Compound & Space group & System & Functional & Strain perpendicular to the (0001) plane [%] \\
\hline
ZnSiN$_2$ & #160 & -1.5% (0001) biaxial strain & DFT (PBEsol) & 0.797 \\